Relaxed structures from a DFT study of S on C's site at the C core of the Lomer edge dislocation in SiC (F-43m)

They can include metastable forms and reference structures, such as a clean host or a free molecule. Learned potentials proposed many of the starting structures, and made any amorphous part.

The defect in the dipole's cell (C279SSi280, charge +2), relaxed in r2SCAN:
560
Lattice="15.3561 -15.482 -1.5404 15.3562 15.482 1.5401 0 0 12.3218" pbc="T T T"
Si 15.327 -13.821 0.003
C 13.918 -12.658 -0.001
C 16.97 -12.727 0
Si 15.751 -9.396 0
Si 18.828 -9.444 0
Si 12.744 -9.311 0
Si 9.73 -9.196 0.003
C 20.431 -8.354 0
C 14.279 -8.264 0
C 17.313 -8.305 0
C 8.186 -8.197 0
C 11.272 -8.208 0
Si 6.649 -5.16 0
Si 9.726 -5.159 0
Si 12.734 -5.07 0
Si 15.728 -4.988 0
Si 18.813 -4.953 0
Si 21.957 -4.89 0
Si 25.127 -4.893 0
C 8.187 -4.178 0
C 5.179 -4.059 0
C 11.196 -4.059 0
C 14.163 -3.906 0
C 17.212 -3.86 0
C 20.335 -3.792 0
C 26.762 -3.802 0
C 23.545 -3.697 0
Si 7.039 -1.039 0
Si 9.337 -1.04 0
Si 4.183 -0.677 0
Si 12.191 -0.678 0
Si 1.14 -0.586 0
Si 15.234 -0.584 0
Si 25.786 -0.585 0
Si 18.314 -0.519 0
Si 28.781 -0.53 0
Si 21.426 -0.401 0
C 15.071 -14.907 1.541
Si 14.084 -11.562 1.544
Si 17.128 -11.632 1.541
C 18.76 -10.562 1.541
C 15.667 -10.491 1.54
C 12.691 -10.366 1.544
Si 8.186 -7.178 1.541
Si 11.274 -7.181 1.541
Si 14.289 -7.192 1.541
Si 17.324 -7.193 1.541
Si 20.431 -7.207 1.541
Si 23.542 -7.213 1.541
C 6.639 -6.177 1.54
C 9.734 -6.178 1.54
C 12.779 -6.118 1.54
C 15.788 -6.081 1.54
C 18.865 -6.075 1.541
C 21.987 -6.036 1.541
Si 8.188 -3.174 1.54
Si 5.253 -3.016 1.541
Si 11.123 -3.016 1.54
Si 14.036 -2.821 1.541
Si 17.086 -2.761 1.541
Si 20.236 -2.677 1.544
Si 23.532 -2.56 1.538
C 6.772 -2.048 1.54
C 9.603 -2.049 1.54
C 3.932 -1.758 1.541
C 12.443 -1.759 1.54
C 15.46 -1.67 1.54
C 18.55 -1.61 1.54
C 28.545 -1.616 1.542
C 21.755 -1.473 1.539
Si 6.237 1.434 1.541
Si 10.137 1.433 1.541
Si 3.053 1.597 1.541
Si 13.32 1.597 1.541
Si 16.403 1.663 1.542
Si 19.411 1.762 1.547
C 8.185 2.407 1.541
C 4.779 2.654 1.541
C 11.592 2.654 1.541
C 14.757 2.757 1.541
C 17.804 2.831 1.541
C 20.675 3.062 1.549
C 23.527 3.329 1.547
Si 6.621 5.942 1.541
Si 9.751 5.941 1.541
Si 12.902 6.036 1.541
Si 15.98 6.084 1.541
Si 18.986 6.168 1.541
Si 21.996 6.284 1.541
C 8.187 7.11 1.541
C 11.298 7.127 1.541
C 14.417 7.174 1.541
C 17.451 7.218 1.541
C 20.457 7.275 1.54
Si 18.998 10.411 1.54
Si 12.926 10.517 1.541
Si 16.007 10.488 1.541
C 14.523 11.618 1.541
C 17.569 11.575 1.54
Si 26.876 -2.712 1.562
C 25.363 -1.509 1.561
Si 27.67 1.753 1.557
Si 22.211 2.118 1.598
C 26.415 3.063 1.551
Si 24.866 2.212 1.768
Si 15.323 -13.82 3.082
C 13.92 -12.653 3.081
C 16.97 -12.726 3.081
Si 15.752 -9.395 3.081
Si 18.829 -9.444 3.081
Si 12.746 -9.308 3.086
Si 9.73 -9.195 3.085
C 20.431 -8.353 3.081
C 14.282 -8.261 3.082
C 17.314 -8.305 3.081
C 8.186 -8.194 3.081
C 11.273 -8.206 3.081
Si 6.649 -5.159 3.081
Si 9.726 -5.159 3.081
Si 12.735 -5.069 3.081
Si 15.729 -4.988 3.081
Si 18.814 -4.952 3.082
Si 21.96 -4.886 3.081
Si 25.124 -4.891 3.083
C 8.187 -4.178 3.081
C 5.178 -4.059 3.081
C 11.197 -4.059 3.081
C 14.164 -3.906 3.081
C 17.213 -3.86 3.081
C 20.336 -3.792 3.082
C 26.76 -3.808 3.093
C 23.544 -3.691 3.081
Si 7.039 -1.039 3.081
Si 9.337 -1.04 3.081
Si 4.182 -0.677 3.081
Si 12.194 -0.678 3.081
Si 1.135 -0.584 3.082
Si 15.243 -0.583 3.081
Si 18.344 -0.516 3.082
Si 28.751 -0.52 3.086
Si 21.531 -0.368 3.087
Si 25.574 -0.371 3.096
C 5.897 0.377 3.081
C 10.477 0.376 3.081
C 2.8 0.514 3.081
C 13.574 0.514 3.081
C 16.661 0.576 3.081
C 19.758 0.675 3.081
C 27.333 0.671 3.085
C 22.722 1.068 3.087
C 24.36 1.053 3.117
Si 8.186 3.574 3.081
Si 4.909 3.76 3.081
Si 11.464 3.759 3.081
Si 14.602 3.849 3.082
Si 17.646 3.92 3.083
Si 20.589 4.114 3.093
Si 26.5 4.13 3.107
Si 23.531 4.318 3.104
C 6.595 4.782 3.081
C 9.777 4.782 3.081
C 12.968 4.92 3.081
C 16.062 4.992 3.081
C 19.042 5.114 3.084
C 22.001 5.276 3.084
C 25.075 5.271 3.082
Si 11.299 8.271 3.082
Si 14.41 8.283 3.082
Si 17.443 8.286 3.081
Si 20.456 8.299 3.081
C 9.744 9.444 3.081
C 12.868 9.401 3.083
C 15.944 9.398 3.081
C 18.952 9.364 3.081
Si 14.654 12.714 3.083
Si 17.698 12.659 3.081
C 16.273 13.811 3.081
C 15.069 -14.907 4.621
Si 14.082 -11.56 4.621
Si 17.128 -11.632 4.621
C 18.76 -10.562 4.621
C 15.667 -10.49 4.621
C 12.683 -10.372 4.621
Si 8.186 -7.176 4.621
Si 11.274 -7.18 4.621
Si 14.291 -7.19 4.621
Si 17.325 -7.193 4.621
Si 20.433 -7.206 4.621
Si 23.542 -7.212 4.621
C 6.639 -6.176 4.621
C 9.734 -6.177 4.621
C 12.779 -6.117 4.621
C 15.79 -6.08 4.621
C 18.866 -6.075 4.621
C 21.988 -6.035 4.621
Si 8.188 -3.174 4.621
Si 5.252 -3.016 4.621
Si 11.124 -3.016 4.621
Si 14.038 -2.821 4.621
Si 17.09 -2.759 4.621
Si 20.247 -2.669 4.622
Si 26.844 -2.675 4.626
Si 23.539 -2.54 4.622
C 6.772 -2.048 4.621
C 9.604 -2.05 4.621
C 3.931 -1.758 4.621
C 12.445 -1.759 4.621
C 15.463 -1.67 4.621
C 18.557 -1.61 4.621
C 28.534 -1.613 4.622
C 21.768 -1.479 4.621
C 25.326 -1.482 4.62
Si 6.237 1.434 4.621
Si 10.139 1.433 4.621
Si 3.053 1.597 4.622
Si 13.323 1.596 4.621
Si 16.41 1.662 4.622
Si 19.429 1.76 4.624
Si 27.662 1.761 4.628
Si 22.246 2.091 4.633
C 8.185 2.407 4.621
C 4.78 2.654 4.621
C 11.593 2.654 4.621
C 14.76 2.756 4.621
C 17.812 2.829 4.621
C 20.696 3.05 4.622
C 26.39 3.048 4.624
C 23.542 3.322 4.624
Si 6.621 5.943 4.621
Si 9.751 5.941 4.621
Si 12.902 6.036 4.622
Si 15.98 6.084 4.622
Si 18.985 6.169 4.624
Si 21.995 6.287 4.626
C 8.187 7.11 4.621
C 11.298 7.127 4.622
C 14.417 7.174 4.622
C 17.45 7.219 4.622
C 20.455 7.278 4.622
Si 18.998 10.411 4.621
Si 12.924 10.517 4.627
Si 16.005 10.49 4.622
C 14.52 11.618 4.623
C 17.568 11.576 4.621
Si 24.835 2.092 4.658
Si 15.323 -13.82 6.159
C 13.92 -12.653 6.161
C 16.97 -12.726 6.161
Si 15.752 -9.395 6.161
Si 18.829 -9.443 6.161
Si 12.746 -9.308 6.156
Si 9.73 -9.195 6.157
C 20.431 -8.353 6.161
C 14.282 -8.261 6.16
C 17.315 -8.305 6.161
C 8.186 -8.194 6.161
C 11.273 -8.206 6.161
Si 6.648 -5.159 6.162
Si 9.726 -5.159 6.162
Si 12.735 -5.069 6.162
Si 15.73 -4.987 6.161
Si 18.816 -4.95 6.161
Si 21.962 -4.882 6.161
Si 25.122 -4.884 6.161
C 8.187 -4.178 6.162
C 5.178 -4.059 6.162
C 11.197 -4.059 6.162
C 14.164 -3.906 6.161
C 17.214 -3.859 6.161
C 20.338 -3.79 6.161
C 26.752 -3.794 6.161
C 23.544 -3.69 6.161
Si 7.039 -1.039 6.161
Si 9.338 -1.04 6.161
Si 4.181 -0.677 6.161
Si 12.195 -0.678 6.161
Si 1.132 -0.584 6.161
Si 15.245 -0.583 6.161
Si 18.347 -0.515 6.161
Si 28.744 -0.517 6.161
Si 21.539 -0.367 6.161
Si 25.55 -0.371 6.161
C 5.897 0.377 6.161
C 10.477 0.376 6.161
C 2.8 0.514 6.161
C 13.575 0.514 6.161
C 16.662 0.576 6.161
C 19.759 0.673 6.161
C 27.331 0.672 6.161
C 22.722 1.065 6.161
C 24.359 1.057 6.161
Si 8.186 3.574 6.161
Si 4.909 3.76 6.161
Si 11.465 3.758 6.161
Si 14.604 3.848 6.161
Si 17.651 3.919 6.161
Si 20.6 4.107 6.161
Si 26.486 4.112 6.161
Si 23.54 4.301 6.161
C 6.595 4.783 6.161
C 9.777 4.781 6.161
C 12.969 4.919 6.161
C 16.065 4.991 6.161
C 19.049 5.109 6.161
C 22.009 5.272 6.161
C 25.075 5.271 6.161
Si 11.297 8.272 6.162
Si 14.409 8.283 6.163
Si 17.442 8.288 6.162
Si 20.455 8.302 6.161
C 9.743 9.445 6.162
C 12.867 9.4 6.164
C 15.942 9.399 6.162
C 18.951 9.366 6.161
Si 14.644 12.719 6.162
Si 17.695 12.66 6.162
C 16.269 13.811 6.161
C 15.071 -14.907 7.701
Si 14.084 -11.562 7.698
Si 17.128 -11.632 7.701
C 18.76 -10.562 7.701
C 15.667 -10.491 7.702
C 12.691 -10.366 7.698
Si 8.186 -7.178 7.701
Si 11.274 -7.181 7.701
Si 14.289 -7.192 7.701
Si 17.324 -7.193 7.701
Si 20.432 -7.206 7.701
Si 23.542 -7.212 7.701
C 6.639 -6.177 7.702
C 9.734 -6.178 7.702
C 12.779 -6.118 7.702
C 15.788 -6.081 7.701
C 18.866 -6.075 7.701
C 21.988 -6.035 7.701
Si 8.188 -3.173 7.702
Si 5.252 -3.015 7.702
Si 11.124 -3.016 7.702
Si 14.038 -2.821 7.701
Si 17.09 -2.758 7.701
Si 20.247 -2.669 7.7
Si 26.844 -2.675 7.697
Si 23.539 -2.54 7.701
C 6.772 -2.048 7.702
C 9.604 -2.049 7.702
C 3.931 -1.758 7.702
C 12.445 -1.759 7.702
C 15.463 -1.67 7.702
C 18.556 -1.61 7.702
C 28.534 -1.613 7.701
C 21.768 -1.478 7.702
C 25.326 -1.482 7.702
Si 6.237 1.434 7.701
Si 10.139 1.433 7.701
Si 3.053 1.597 7.701
Si 13.323 1.596 7.701
Si 16.41 1.662 7.701
Si 19.428 1.76 7.699
Si 27.663 1.761 7.694
Si 22.246 2.091 7.69
Si 24.835 2.092 7.664
C 8.185 2.407 7.701
C 4.78 2.654 7.701
C 11.593 2.654 7.701
C 14.76 2.756 7.702
C 17.812 2.829 7.701
C 20.696 3.05 7.7
C 26.39 3.048 7.698
C 23.542 3.322 7.698
Si 6.621 5.943 7.701
Si 9.751 5.941 7.701
Si 12.901 6.035 7.701
Si 15.98 6.083 7.701
Si 18.985 6.169 7.699
Si 21.995 6.287 7.697
C 8.186 7.11 7.702
C 11.298 7.126 7.702
C 14.417 7.173 7.701
C 17.45 7.219 7.701
C 20.455 7.278 7.701
Si 18.997 10.412 7.702
Si 12.917 10.526 7.702
Si 16.003 10.491 7.702
C 14.518 11.62 7.702
C 17.567 11.576 7.702
Si 15.327 -13.821 9.238
C 13.918 -12.658 9.243
C 16.969 -12.727 9.242
Si 15.751 -9.396 9.242
Si 18.828 -9.444 9.241
Si 12.744 -9.311 9.241
Si 9.73 -9.197 9.239
C 20.431 -8.353 9.241
C 14.279 -8.264 9.242
C 17.314 -8.305 9.242
C 8.186 -8.197 9.242
C 11.272 -8.208 9.242
Si 6.649 -5.159 9.242
Si 9.726 -5.159 9.242
Si 12.734 -5.07 9.242
Si 15.729 -4.988 9.241
Si 18.814 -4.952 9.241
Si 21.96 -4.886 9.241
Si 25.124 -4.891 9.24
C 8.187 -4.178 9.242
C 5.178 -4.059 9.242
C 11.197 -4.059 9.242
C 14.163 -3.906 9.242
C 17.213 -3.86 9.241
C 20.336 -3.792 9.24
C 26.76 -3.808 9.23
C 23.544 -3.691 9.242
Si 7.039 -1.038 9.242
Si 9.337 -1.04 9.242
Si 4.182 -0.677 9.241
Si 12.194 -0.678 9.242
Si 1.135 -0.584 9.24
Si 15.243 -0.583 9.241
Si 18.344 -0.516 9.24
Si 28.751 -0.52 9.236
Si 21.531 -0.368 9.235
Si 25.574 -0.37 9.226
C 5.897 0.377 9.242
C 10.477 0.376 9.242
C 2.8 0.514 9.242
C 13.574 0.515 9.242
C 16.661 0.576 9.242
C 19.757 0.675 9.242
C 27.334 0.671 9.237
C 22.722 1.068 9.235
C 24.36 1.054 9.205
Si 8.186 3.575 9.242
Si 4.909 3.76 9.242
Si 11.464 3.759 9.242
Si 14.602 3.849 9.241
Si 17.646 3.92 9.239
Si 20.589 4.114 9.23
Si 26.5 4.13 9.215
Si 23.531 4.317 9.218
C 6.595 4.782 9.242
C 9.776 4.781 9.242
C 12.968 4.919 9.242
C 16.062 4.991 9.241
C 19.042 5.113 9.239
C 22.001 5.276 9.239
C 25.075 5.271 9.24
Si 11.297 8.272 9.241
Si 14.409 8.283 9.24
Si 17.443 8.287 9.241
Si 20.456 8.299 9.242
C 9.743 9.445 9.241
C 12.867 9.4 9.239
C 15.943 9.398 9.241
C 18.952 9.364 9.242
Si 14.644 12.719 9.241
Si 17.695 12.66 9.241
C 16.269 13.811 9.242
Si 24.866 2.212 10.554
Si 22.211 2.118 10.724
C 15.075 -14.907 10.782
Si 14.081 -11.564 10.782
Si 17.127 -11.633 10.782
C 18.759 -10.562 10.782
C 15.664 -10.492 10.782
C 12.681 -10.375 10.782
Si 8.186 -7.178 10.782
Si 11.274 -7.182 10.782
Si 14.289 -7.192 10.782
Si 17.324 -7.194 10.782
Si 20.431 -7.207 10.782
Si 23.542 -7.213 10.782
C 6.64 -6.178 10.782
C 9.734 -6.178 10.782
C 12.778 -6.118 10.782
C 15.788 -6.082 10.782
C 18.865 -6.075 10.781
C 21.987 -6.036 10.781
Si 8.188 -3.174 10.782
Si 5.253 -3.016 10.782
Si 11.123 -3.016 10.782
Si 14.036 -2.821 10.782
Si 17.086 -2.761 10.781
Si 20.237 -2.677 10.778
Si 26.876 -2.712 10.761
Si 23.532 -2.559 10.785
C 6.772 -2.048 10.782
C 9.603 -2.049 10.782
C 3.932 -1.758 10.782
C 12.443 -1.759 10.782
C 15.46 -1.67 10.782
C 18.55 -1.61 10.782
C 28.545 -1.616 10.78
C 21.755 -1.473 10.783
C 25.362 -1.509 10.761
Si 6.237 1.434 10.782
Si 10.137 1.433 10.782
Si 3.053 1.597 10.781
Si 13.32 1.597 10.782
Si 16.403 1.663 10.781
Si 19.411 1.762 10.776
Si 27.671 1.753 10.765
C 8.184 2.407 10.782
C 4.779 2.654 10.782
C 11.592 2.654 10.782
C 14.757 2.757 10.782
C 17.804 2.831 10.781
C 20.675 3.062 10.774
C 26.415 3.064 10.771
C 23.527 3.329 10.776
Si 6.621 5.943 10.782
Si 9.751 5.941 10.782
Si 12.901 6.036 10.782
Si 15.98 6.084 10.781
Si 18.986 6.167 10.781
Si 21.996 6.284 10.781
C 8.186 7.11 10.782
C 11.298 7.127 10.781
C 14.416 7.174 10.781
C 17.451 7.218 10.782
C 20.457 7.275 10.783
Si 18.998 10.411 10.782
Si 12.924 10.517 10.776
Si 16.005 10.489 10.781
C 14.521 11.618 10.78
C 17.568 11.575 10.782
C 5.897 0.377 12.322
C 10.475 0.376 12.322
C 2.8 0.514 12.322
C 13.57 0.515 12.322
C 16.648 0.577 12.322
C 19.718 0.676 12.322
C 27.34 0.661 12.322
S 24.3 0.988 12.322
C 22.5 1.113 12.322
Si 8.185 3.574 12.322
Si 4.908 3.759 12.322
Si 11.464 3.759 12.322
Si 14.601 3.849 12.322
Si 17.646 3.92 12.322
Si 20.593 4.111 12.322
Si 26.484 4.12 12.322
Si 23.542 4.308 12.322
C 6.595 4.782 12.322
C 9.776 4.782 12.322
C 12.968 4.92 12.322
C 16.062 4.992 12.322
C 19.045 5.11 12.322
C 22.009 5.266 12.322
C 25.074 5.268 12.322
Si 11.298 8.271 12.322
Si 14.41 8.283 12.322
Si 17.443 8.286 12.322
Si 20.456 8.299 12.322
C 9.744 9.444 12.322
C 12.868 9.401 12.321
C 15.944 9.398 12.322
C 18.952 9.364 12.322
Si 14.655 12.714 12.32
Si 17.698 12.659 12.322
C 16.273 13.811 12.322
